Simulation summary

r²SCAN gives tantalum metal (Im-3m) (uniaxial strain εzz, z ⊥ (100), εxx = εyy = εxy = 0) a separation of the neighboring tantalum atoms pulled apart most under tensile loading to 0% strain of 3.303 Å, a separation of the neighboring tantalum atoms pulled apart most under tensile loading to 1.2% strain of 3.343 Å, a separation of the neighboring tantalum atoms pulled apart most under tensile loading to 3% strain of 3.402 Å, a separation of the neighboring tantalum atoms pulled apart most under tensile loading to 6% strain of 3.501 Å, a separation of the neighboring tantalum atoms pulled apart most under tensile loading to 9% strain of 3.600 Å and a separation of the neighboring tantalum atoms pulled apart most under tensile loading to 12% strain of 3.699 Å.